{"compound": "ferroelectric orthorhombic hafnium oxide", "system": "Sr-Sr pair (SrHf–SrHf), q = -1, S = 1/2, approximately C1 symmetry", "method": "PBEsol on HSE06 geometries", "remark": "the electron may be partly the host's own", "summed spin population Σρ(Hf) [electrons]": -0.01, "summed spin population Σρ(O) [electrons]": 0.98, "summed spin population Σρ(Sr) [electrons]": 0.02}
{"compound": "HfZrO4 (HZO)", "space_group": "Pc, monoclinic", "system": "Ti-La pair (TiHf–LaZr), ferroelectric orthorhombic phase with alternating (001) planes of Hf and Zr, q = -2, S = 1/2, near-C1 symmetry", "method": "DD-PBE0 on HSE06 geometries", "summed spin population Σρ(Hf) [electrons]": 0.01, "summed spin population Σρ(La) [electrons]": 0.00, "summed spin population Σρ(O) [electrons]": 0.08, "summed spin population Σρ(Ti) [electrons]": 0.89, "summed spin population Σρ(Zr) [electrons]": 0.01}
{"compound": "zircon-type hafnium silicate", "system": "Si-Si pair (SiHf–SiHf), q = +3, S = 3/2, approximately C1 symmetry", "method": "r²SCAN on HSE06 geometries", "summed spin population Σρ(Hf) [electrons]": -0.03, "summed spin population Σρ(O) [electrons]": 3.07, "summed spin population Σρ(Si) [electrons]": -0.04}